{"compound": "Li5CoN4", "space_group": "P4/m", "method": "r2SCAN", "net magnetic moment [μB per atom]": 0.00}
{"compound": "LiBC", "space_group": "P6_3/mmc", "method": "HSE06", "net magnetic moment [μB per atom]": 0.00}
{"compound": "Mg11HgAs8", "space_group": "C2", "method": "r²SCANh", "net magnetic moment [μB per atom]": 0.00}
{"compound": "HfNb2Sn", "space_group": "P4_2/mmc", "method": "PBEsol", "net magnetic moment [μB per atom]": 0.00}
{"compound": "BaSr3Ti4O12", "space_group": "P4/mmm", "method": "r²SCAN+rVV10", "net magnetic moment [μB per atom]": 0.00}
{"compound": "Mg2SnTa2O9", "space_group": "C2/c", "method": "HSE06", "net magnetic moment [μB per atom]": 0.00}
{"compound": "(OF3)(PF6)", "space_group": "P6_3", "method": "r²SCAN+rVV10", "net magnetic moment [μB per atom]": 0.00}
{"compound": "ZnTiMoO6", "space_group": "P2_12_12", "method": "r²SCANh", "net magnetic moment [μB per atom]": 0.00}
{"compound": "Cs3ZrTeI5", "space_group": "Cmmm", "method": "r²SCAN+rVV10", "net magnetic moment [μB per atom]": 0.00}
{"compound": "BeSiO3", "space_group": "R-3c", "method": "r2SCAN", "net magnetic moment [μB per atom]": 0.00}
{"compound": "Ti3Ru3As2P", "space_group": "P-6", "method": "r²SCAN+rVV10", "net magnetic moment [μB per atom]": 0.00}
{"compound": "Ca2(O2)F2", "space_group": "P-1", "method": "r²SCAN+rVV10", "net magnetic moment [μB per atom]": 0.00}